HSE06 gives Cl substituting for S in Ti4C2SSe (space group P-6m2) (1 in 4) a substitution energy E_sub of 1.3 eV.